Calculated properties

At the HSE06 on r2SCAN geometries level, an In atom (with a share of the trapped electrons; neighbours O at 2.16, 2.19, 2.35 and 2.44 Å; nearest metal In at 2.97 Å; 4.5 Å from the defect) at interstitial H (charge -1; as a hydroxyl; nearest metals Zn at 2.5 Å, In at 2.7 Å, Zn at 2.7 Å, Ga at 3.0 Å and Zn at 3.2 Å) in amorphous InGaZnO4 with a low mass density of 5.24 g cm⁻³ (remark: such values missed their lab check, which had only other elements; a learned potential made the glass; metals trap two of the electrons, and in HSE06 such forms are almost never as stable as charge +1; includes a lasting rearrangement of the glass) shows a quadrupole coupling C_Q of ¹¹⁵In of -265 MHz and a field-gradient asymmetry η of 0.70.
At the DFT-r2SCAN level, an In atom (neighbours O at 2.03, 2.04 and 2.09 Å; H at 1.75 Å; nearest metal Zn at 3.21 Å; 1.75 Å from the defect) at interstitial H (charge -1; as H on metal; nearest metals In at 1.7 Å, In at 2.1 Å, Zn at 2.5 Å, In at 3.2 Å and In at 3.4 Å) in a-In–Ga–Zn–O with cation ratio In:Ga:Zn = 2:1:1 (remark: such values missed their lab check, which had only other elements; a learned potential made the glass; usually not the lowest form at this charge; includes a lasting rearrangement of the glass) shows a quadrupole coupling C_Q of ¹¹⁵In of 198 MHz and a field-gradient asymmetry η of 0.49.
According to DFT-r2SCAN, an In atom (bonded to 6 O at 2.10 to 2.59 Å) in amorphous In-Ga-Zn oxide (In:Ga:Zn = 10:1:1) (defect-free, quenched sample 2) (remark: such values missed their lab check, which had only other elements; a learned potential made the glass) has a quadrupole coupling C_Q of ¹¹⁵In of -244 MHz and a field-gradient asymmetry η of 0.30.
At the HSE06 on r2SCAN geometries level, an In atom (bonded to 4 O; 2.84 Å from the defect) at interstitial H (charge +1; as a hydroxyl; nearest metals Ga at 2.5 Å, Zn at 2.6 Å, In at 2.8 Å, In at 2.8 Å and In at 3.0 Å) in a-In–Ga–Zn–O with cation ratio In:Ga:Zn = 2:2:1 (remark: such values missed their lab check, which had only other elements; a learned potential made the glass) shows a quadrupole coupling C_Q of ¹¹⁵In of 237 MHz.
At the HSE06 on r2SCAN geometries level, an In atom (bonded to 6 O; 3.11 Å from the defect) at interstitial H (charge -1; as H on metal; nearest metals In at 1.9 Å, In at 2.0 Å, In at 2.8 Å, In at 2.8 Å and In at 3.1 Å) in amorphous In2O3 (remark: such values missed their lab check, which had only other elements; a learned potential made the glass; usually not the lowest form at this charge; includes a lasting rearrangement of the glass) shows a quadrupole coupling C_Q of ¹¹⁵In of 153 MHz.
According to DFT-r2SCAN, an In atom (bonded to 6 O at 2.01 to 2.39 Å) in a-In–Ga–Zn–O with cation ratio In:Ga:Zn = 1:4:1 (sample 1, generated by quenching, no defect introduced) (remark: such values missed their lab check, which had only other elements; a learned potential made the glass) has a quadrupole coupling C_Q of ¹¹⁵In of -326 MHz and a field-gradient asymmetry η of 0.74.
At the HSE06 on r2SCAN geometries level, an In atom (bonded to 6 O; 3.69 Å from the defect) at an O vacancy holding one H (charge +1; as H on metal; the missing O was bonded to 3 In; nearest metals In at 2.0 Å, In at 2.1 Å, In at 2.2 Å, In at 3.2 Å and Ga at 3.6 Å) in a-In–Ga–Zn–O with cation ratio In:Ga:Zn = 3:1:1 (remark: such values missed their lab check, which had only other elements; a learned potential made the glass) shows a quadrupole coupling C_Q of ¹¹⁵In of -303 MHz.
At the LAK on r2SCAN geometries level, an In atom (bonded to 6 O; to 5 O without the defect; 2.71 Å from the defect) at interstitial H (charge +1; as a hydroxyl; nearest metals In at 2.5 Å, In at 2.7 Å, In at 2.7 Å, In at 2.9 Å and In at 3.2 Å) in amorphous indium gallium oxide with an atomic In:Ga ratio of 3:1 (remark: such values missed their lab check, which had only other elements; a learned potential made the glass) shows a quadrupole coupling C_Q of ¹¹⁵In of 133 MHz.
At the HSE06 on r2SCAN geometries level, an In atom (bonded to 6 O; 2.63 Å from the defect) at an O vacancy (charge +2; the missing O was bonded to 3 In and 1 Zn; nearest metals Zn at 1.9 Å, In at 2.3 Å, In at 2.4 Å, In at 2.6 Å and In at 3.4 Å) in amorphous In-Ga-Zn oxide (In:Ga:Zn = 3:1:2) (remark: such values missed their lab check, which had only other elements; a learned potential made the glass; includes a lasting rearrangement of the glass) shows a quadrupole coupling C_Q of ¹¹⁵In of 79 MHz.
At the DFT-r2SCAN level, an In atom (bonded to 5 O; 2.54 Å from the defect) at interstitial H (charge +1; as a hydroxyl; nearest metals Zn at 2.5 Å, In at 2.5 Å, Zn at 2.8 Å, In at 2.8 Å and Zn at 2.8 Å) in a-In–Ga–Zn–O with cation ratio In:Ga:Zn = 1:3:6 (remark: such values missed their lab check, which had only other elements; a learned potential made the glass) shows a quadrupole coupling C_Q of ¹¹⁵In of 232 MHz and a field-gradient asymmetry η of 0.21.
According to HSE06 on r2SCAN geometries, an In atom (with a share of the trapped electrons; neighbours O at 2.10, 2.13 and 2.23 Å; nearest metal Zn at 2.61 Å; 4.19 Å from the defect) at an O vacancy holding one H (charge -1; as H on metal; the missing O was bonded to 3 In and 1 Zn; nearest metals In at 2.2 Å, In at 2.2 Å, Zn at 2.3 Å, In at 2.3 Å and Ga at 3.2 Å) in a-In–Ga–Zn–O with cation ratio In:Ga:Zn = 4:2:3 (remark: such values missed their lab check, which had only other elements; a learned potential made the glass; it may ionize in a larger cell; metals trap two of the electrons, and in HSE06 such forms are almost never as stable as charge +1) has a quadrupole coupling C_Q of ¹¹⁵In of -266 MHz and a field-gradient asymmetry η of 0.76.
According to DFT-r2SCAN, an In atom (bonded to 5 O; 2.85 Å from the defect) at interstitial H (charge -1; as a hydroxyl; nearest metals In at 2.4 Å, In at 2.7 Å, In at 2.7 Å, In at 2.7 Å and In at 2.8 Å) in amorphous In-Zn oxide (In:Zn = 5:1) (remark: such values missed their lab check, which had only other elements; a learned potential made the glass; it may ionize in a larger cell; metals trap two of the electrons, and in HSE06 such forms are almost never as stable as charge +1) has a quadrupole coupling C_Q of ¹¹⁵In of 166 MHz and a field-gradient asymmetry η of 0.40.